WC run on monoclinic CaMg4NbO6 (C2/m) (remark: doubtful: it includes the strain energy of another functional's geometry) finished: mixing enthalpy with respect to C2/m Mg5NbO6 and C2/m Ca5NbO6 = 3.083 meV atom⁻¹